Calculated properties

Nb10Ga6C in P-31m
functional: r2SCAN meta-GGA
Nb–C nearest-neighbor distance: 2.25 Å
minimum Nb–Nb interatomic distance: 2.64 Å
Nb–Ga nearest-neighbor distance: 2.70 Å

Au4 Ba8 Pd1 in R-3m
functional: r2SCAN meta-GGA
visible transmittance T_vis at a film thickness of 10 nm: 54 %
hyperbolic bandwidth: 0.00 eV
average interband dielectric loss factor ε″ over the 800–2500 nm band: 26

As2 Cs2 Sn1 in Ibam
functional: r2SCAN+rVV10
effective electron mass in the c direction: 0.44 mₑ
electron effective mass along [010]: 2.8 mₑ
electron effective mass along [100]: 2.9 mₑ

B6 Cr1 Ta2 in P6/mmm
functional: r2SCAN meta-GGA
elastic modulus c11: 640 GPa
elastic modulus c12: 110 GPa
elastic modulus c13: 158 GPa
elastic modulus c33: 381 GPa
elastic modulus c44: 203 GPa

Cr3SiB4 in Pmmm
functional: r2SCAN meta-GGA
average volume per atom: 8.3 Å^3/atom

Ba3 Eu1 Nb2 O9 in P-3m1
functional: r2SCAN meta-GGA
electric field gradient V_zz at Nb: 1.37 ×10²¹ V/m²
electric field gradient asymmetry η at the niobium nucleus: 0.00
Nb quadrupolar coupling magnitude: 10.6 MHz
highest ν_NQR(Nb): 1.77 MHz

Fe1 La3 Mn1 S7 in P6_3
functional: r2SCAN meta-GGA
E(VB) − E(VB−1) in the spin channel of the valence-band maximum: 0.00 eV

Ba2 Mg1 O6 Pu1 in Fm-3m
functional: r2SCAN meta-GGA
total magnetic moment per atom: 0.00 μB per atom